Calculated properties

HfNbP (Pnma) by r²SCAN -> formation energy -1.1 eV/atom
Li3Cu5Hf2S8 (I-4m2) by GGA-PBE -> formation energy -0.9 eV/atom
ScMoB3 (scandium molybdenum boride) (Cmcm, no. 63) by r²SCAN -> formation energy -0.8 eV/atom
LuSbO4 (P2_1/c, no. 14) by r²SCAN -> formation energy -2.6 eV/atom
BiMn2O2(PO4) (Cmc2_1, no. 36) by r2SCAN+U -> formation energy -2.1 eV/atom
B2SO6 (P6/mcc, no. 192) by PBE0 -> formation energy -1.9 eV/atom
CuFe2O4 (P21/m) by r²SCAN -> formation energy -1.4 eV/atom; vs observed: CuFe2O4 (phase not stated): formation enthalpy -230.69 kcal/mol (single crystal, 298 K)
Li2ZnO2 (I-4) by r2SCANh -> formation energy -1.8 eV/atom